Simulation summary

SrPtGa3 [I4mm] / PBEsol / bulk modulus K: 78 GPa
La2Pt3HfGe4 [C222], Si substituting for Ge (site 1 of 3), 1 in 12 / PBEsol / density of states within about 0.4 eV of the Fermi energy: 0.387 states/eV per atom
hexagonal Sc10In3Te3 [No. 189], Ga at the In position (Ga(In)), 1 in 6 / HSE06 / substitution energy E_sub: -0.45 eV
cubic Zr3GeO8 [No. 215] / SCAN / calculated Eg: 4.55 eV
Ti4AlCNO [Imm2] / PBEsol / enthalpy of formation: -1.59 eV per atom
monoclinic scandium(III) selenide [No. 15] / r2SCAN / unit-cell edge length a: 6.746 Å / length of lattice vector b: 11.49 Å / unit cell dimension c: 6.637 Å
Ge3Zr2TiO9 [P3], B substituting for Ge (site 2 of 3), 1 in 9 / HSE06 / unit-cell edge length a: 5.677 Å / unit cell dimension c: 7.339 Å / mean distance between the dopant and its 3 nearest neighbours: 1.396 Å / ΔV/V (per-atom volumes): 0.693 %
tetragonal HfPd2Ag [No. 123], Sc at the Hf position (Sc(Hf)), 1 in 8 / r2SCAN / substitution energy E_sub: -0.52 eV